DFT (r2SCAN) gives intermetallic NiAu<sub>4</sub>Zn<sub>3</sub> in P4/mmm, No. 123 a main component V<sub>zz</sub> of the EFG tensor at Ni of 1.49 ×10²¹ V/m², a Ni quadrupolar asymmetry parameter η<sub>Q</sub> of 0.00, a magnitude of e²qQ/h at the Ni site of 5.84 MHz and a highest-frequency Ni NQR line of 2.92 MHz.
r2SCAN+U gives the potassium barium iron fluoride KBaFeF<sub>6</sub> in P312, No. 149 a main component V<sub>zz</sub> of the EFG tensor at K of 2.88 ×10²¹ V/m², a K quadrupolar asymmetry parameter η<sub>Q</sub> of 0.00, a magnitude of e²qQ/h at the K site of 4.20 MHz, a highest-frequency K NQR line of 2.10 MHz, a main component V<sub>zz</sub> of the EFG tensor at Ba of 0.29 ×10²¹ V/m² and a Ba quadrupolar asymmetry parameter η<sub>Q</sub> of 0.00.
DFT (r2SCAN) predicts that the erbium rhodium germanide Er<sub>2</sub>Rh<sub>3</sub>Ge in R-3m, No. 166 has a main component V<sub>zz</sub> of the EFG tensor at Rh of 9.40 ×10²¹ V/m², a Rh quadrupolar asymmetry parameter η<sub>Q</sub> of 0.80, a main component V<sub>zz</sub> of the EFG tensor at Ge of -7.66 ×10²¹ V/m², a Ge quadrupolar asymmetry parameter η<sub>Q</sub> of 0.00, a magnitude of e²qQ/h at the Ge site of 36.3 MHz and a highest-frequency Ge NQR line of 6.05 MHz.
DFT (r2SCAN) gives intermetallic ZrPd<sub>2</sub>Bi in P4/mmm, No. 123 a main component V<sub>zz</sub> of the EFG tensor at Zr of 4.36 ×10²¹ V/m², a Zr quadrupolar asymmetry parameter η<sub>Q</sub> of 0.00, a magnitude of e²qQ/h at the Zr site of 18.5 MHz, a highest-frequency Zr NQR line of 5.56 MHz, a main component V<sub>zz</sub> of the EFG tensor at Pd of -7.98 ×10²¹ V/m² and a Pd quadrupolar asymmetry parameter η<sub>Q</sub> of 0.00.
DFT (r2SCAN) predicts that LaMgCuSi2 in I-4m2 has a main component V<sub>zz</sub> of the EFG tensor at Si of 2.97 ×10²¹ V/m² and a Si quadrupolar asymmetry parameter η<sub>Q</sub> of 0.99.
DFT (r2SCAN) predicts that the zirconium lead oxide Zr<sub>5</sub>Pb<sub>3</sub>O in P6<sub>3</sub>/mcm, No. 193 has a main component V<sub>zz</sub> of the EFG tensor at Pb of -31.7 ×10²¹ V/m², a Pb quadrupolar asymmetry parameter η<sub>Q</sub> of 0.87 and a main component V<sub>zz</sub> of the EFG tensor at O of 0.02 ×10²¹ V/m².
DFT (r2SCAN) predicts that intermetallic Zr<sub>2</sub>Pd<sub>2</sub>Al in C2/c, No. 15 has a main component V<sub>zz</sub> of the EFG tensor at Zr of -2.47 ×10²¹ V/m², a Zr quadrupolar asymmetry parameter η<sub>Q</sub> of 0.78, a magnitude of e²qQ/h at the Zr site of 10.5 MHz, a highest-frequency Zr NQR line of 2.88 MHz, a main component V<sub>zz</sub> of the EFG tensor at Pd of 8.20 ×10²¹ V/m² and a Pd quadrupolar asymmetry parameter η<sub>Q</sub> of 0.53.
r2SCAN+rVV10 gives C<sub>15</sub>H<sub>11</sub>NO<sub>2</sub> in P-1, No. 2 a main component V<sub>zz</sub> of the EFG tensor at N of -6.79 ×10²¹ V/m², a N quadrupolar asymmetry parameter η<sub>Q</sub> of 0.17, a magnitude of e²qQ/h at the N site of 3.35 MHz and a highest-frequency N NQR line of 2.66 MHz.